Simulation summary

Calculations on triclinic Cs$_{2}$LiP$_{7}$ (space group P1, No. 1) with r2SCAN meta-GGA yield a density of 2.50 g/cm³, an energy above competing phases of 50 meV/atom and a cohesive energy of 3.13 eV/atom. Calculations on monoclinic Na$_{2}$PbO$_{3}$ (space group C2/m, No. 12) with r2SCAN meta-GGA yield a shear modulus of 48.7 GPa and a Young's modulus of 121 GPa. With r2SCAN meta-GGA, we obtain for hexagonal HfMoSi (space group P$\bar{6}$2m, No. 189) a net magnetic moment of 0.19 μB/atom. Calculations on spinel HgCr$_{2}$Se$_{4}$ with DFT (PBE) yield a volume of 23.0 Å³/atom. Calculations on orthorhombic ScCr$_{2}$O$_{3}$Cl$_{3}$ (space group Pmmn, No. 59) with r2SCAN+rVV10 yield a calculated band gap of 1.86 eV. With r2SCAN meta-GGA, we obtain for orthorhombic Co$_{2}$CuGe$_{2}$ (space group Pmma, No. 51) a magnetisation μ0M in r2SCAN of 0.16 T. With DFT (PBE), we obtain for tetragonal ThSiO$_{4}$ (space group I4$_{1}$/a, No. 88) a net magnetic moment of 0.00 μB/atom. With r2SCAN meta-GGA, we obtain for hexagonal CaScAu$_{2}$Si$_{2}$ (space group P$\bar{6}$m2, No. 187) a density of 7.70 g/cm³, an energy above competing phases of 5 meV/atom, a cohesive energy of 4.48 eV/atom and a states at Fermi level of 0.46 per eV per atom. With DFT (PBE), we obtain for orthorhombic ordered Mg$_{0.5}$Zn$_{0.5}$O (space group Pna2$_{1}$, No. 33) a bulk modulus of 121 GPa. With HSE06 hybrid DFT, we obtain for SeOBrCl (space group P-1) a calculated least direct gap of 3.56 eV. Calculations on orthorhombic CsPO$_{3}$ (space group Pca2$_{1}$, No. 29) with r2SCAN+rVV10 yield a net magnetic moment of 0.00 μB/atom. Calculations on monoclinic NaIO$_{4}$ (space group P2$_{1}$/c, No. 14) with r2SCAN meta-GGA yield a density of 4.65 g/cm³, an energy above competing phases of 167 meV/atom and a cohesive energy of 2.92 eV/atom. In the lab, NaIO4 (scheelite type, I41/a) shows a density of 4.174 g/cm³ (single crystal, X-ray density, X-ray diffraction).